DFT results

BaSiH6 [R-3m] by r²SCAN → electron density of states mass 0.40 m_e, effective density of conduction states at 300 K 6.2e+18 per cm³, distance to the next conduction band 1.96 eV, hole mass 0.99 m_e, hole density of states mass 2.0 m_e, effective density of valence states at 300 K 7.2e+19 per cm³
MgCd4S5 [I-4, no. 82] by r²SCAN+rVV10 → electron density of states mass 0.19 m_e, effective density of conduction states at 300 K 2.1e+18 per cm³, distance to the next conduction band 3.23 eV, hole mass 1.0 m_e, hole density of states mass 2.6 m_e, effective density of valence states at 300 K 1e+20 per cm³
Mg3MnO4 [Pm-3m] by r²SCAN+U → electron density of states mass 0.35 m_e, effective density of conduction states at 300 K 5.2e+18 per cm³, distance to the next conduction band of its spin 1.67 eV, hole mass 3.8 m_e, hole density of states mass 20 m_e, effective density of valence states at 300 K 2.2e+21 per cm³
Ca2GeSe4 [Ama2, no. 40] by r²SCAN+rVV10 → electron density of states mass 0.44 m_e, effective density of conduction states at 300 K 7.4e+18 per cm³, distance to the next conduction band 0.72 eV, hole mass 1.1 m_e, hole density of states mass 1.8 m_e, effective density of valence states at 300 K 6.3e+19 per cm³
TlCuNpS3 [Cmcm, no. 63] by r²SCAN → electron density of states mass 2.8 m_e, effective density of conduction states at 300 K 1.2e+20 per cm³, distance to the next conduction band of its spin 0.00 eV, distance to the conduction bottom of the other spin 0.74 eV, hole mass 3.1 m_e, hole density of states mass 4.3 m_e
W2MoTe4Se2 [P3m1, no. 156] by r²SCAN+rVV10 → electron density of states mass 1.1 m_e, effective density of conduction states at 300 K 3e+19 per cm³, distance to the next conduction band 0.70 eV, hole mass 0.84 m_e, hole density of states mass 1.5 m_e, effective density of valence states at 300 K 4.8e+19 per cm³
RbCeZn2Br8 [R-3] by r²SCAN+U → electron density of states mass 25 m_e, effective density of conduction states at 300 K 3.2e+21 per cm³, distance to the next conduction band of its spin 0.00 eV, distance to the conduction bottom of the other spin 0.85 eV, hole density of states mass 21 m_e, effective density of valence states at 300 K 2.3e+21 per cm³
RbLi2BN2 [I4/mmm, no. 139] by r²SCAN → electron density of states mass 0.51 m_e, effective density of conduction states at 300 K 9.1e+18 per cm³, distance to the next conduction band 0.06 eV, hole mass 1.4 m_e, hole density of states mass 3.1 m_e, effective density of valence states at 300 K 1.4e+20 per cm³
Na2LiPuI6 [R3, no. 146] by r²SCAN+rVV10 → electron density of states mass 12 m_e, effective density of conduction states at 300 K 1.1e+21 per cm³, distance to the next conduction band of its spin 0.00 eV, distance to the conduction bottom of the other spin 1.71 eV, hole density of states mass 17 m_e, effective density of valence states at 300 K 1.7e+21 per cm³
Tl3Mg2ZnF9 [P-3m1] by r²SCAN → electron density of states mass 1.1 m_e, effective density of conduction states at 300 K 2.9e+19 per cm³, distance to the next conduction band 1.05 eV, hole mass 1.9 m_e, hole density of states mass 7.7 m_e, effective density of valence states at 300 K 5.4e+20 per cm³
C36H34N2NiO6 [P-1, no. 2] by r²SCAN+rVV10 → electron density of states mass 2.5 m_e, effective density of conduction states at 300 K 1e+20 per cm³, distance to the next conduction band of its spin 0.69 eV, distance to the conduction bottom of the other spin 0.00 eV, hole mass 13 m_e, hole density of states mass 7.5 m_e
TiO(SeO4) [C2/c, no. 15] by r²SCAN → electron density of states mass 5.6 m_e, effective density of conduction states at 300 K 3.3e+20 per cm³, distance to the next conduction band 0.00 eV, hole mass 7.2 m_e, hole density of states mass 11 m_e, effective density of valence states at 300 K 9.5e+20 per cm³
CsKH4 [P1, no. 1] by r²SCAN → electron density of states mass 0.84 m_e, effective density of conduction states at 300 K 1.9e+19 per cm³, distance to the next conduction band 0.90 eV, hole mass 2.0 m_e, hole density of states mass 3.3 m_e, effective density of valence states at 300 K 1.5e+20 per cm³
BaAg2(CO3)2 [P-3, no. 147] by r²SCAN+rVV10 → electron density of states mass 0.68 m_e, effective density of conduction states at 300 K 1.4e+19 per cm³, distance to the next conduction band 2.15 eV, hole mass 5.1 m_e, hole density of states mass 14 m_e, effective density of valence states at 300 K 1.3e+21 per cm³
C18H4N2O4 [P21/c] by r²SCAN+rVV10 → electron density of states mass 5.0 m_e, effective density of conduction states at 300 K 2.8e+20 per cm³, distance to the next conduction band 0.00 eV, hole mass 8.2 m_e, hole density of states mass 11 m_e, effective density of valence states at 300 K 9.6e+20 per cm³
KOsF8 [P4/nmm, no. 129] by r²SCAN → electron density of states mass 25 m_e, effective density of conduction states at 300 K 3.2e+21 per cm³, distance to the next conduction band of its spin 0.00 eV, hole density of states mass 27 m_e, effective density of valence states at 300 K 3.5e+21 per cm³, distance to the next valence band of its spin 0.00 eV